{"compound": "glassy GaSnOx (Ga:Sn = 78:22)", "method": "r2SCAN+rVV10", "remark": "a learned potential made the glass; this method failed its lab check; its conductivities tend to be low", "Allen-Feldman thermal conductivity (100 K) [W/(m K)]": 0.465, "Allen-Feldman thermal conductivity (150 K) [W/(m K)]": 0.626, "Allen-Feldman thermal conductivity (200 K) [W/(m K)]": 0.735, "Allen-Feldman thermal conductivity (250 K) [W/(m K)]": 0.812, "Allen-Feldman thermal conductivity (400 K) [W/(m K)]": 0.932, "Allen-Feldman thermal conductivity (500 K) [W/(m K)]": 0.969}
{"compound": "glassy Si0.29Sn0.29In0.26Zn0.16Ox", "method": "r2SCAN+rVV10", "remark": "a learned potential made the glass; this method failed its lab check; its conductivities tend to be low", "Allen-Feldman thermal conductivity (100 K) [W/(m K)]": 0.396, "Allen-Feldman thermal conductivity (150 K) [W/(m K)]": 0.512, "Allen-Feldman thermal conductivity (200 K) [W/(m K)]": 0.588, "Allen-Feldman thermal conductivity (250 K) [W/(m K)]": 0.641, "Allen-Feldman thermal conductivity (400 K) [W/(m K)]": 0.724, "Allen-Feldman thermal conductivity (500 K) [W/(m K)]": 0.751}